Simulation summary

DFT-HSE06 run on monoclinic MgMn₂Cl₆ in C2/m, atomically thin sheet, 2 layers (remark: not the ground state) finished: electron affinity = 3.10 eV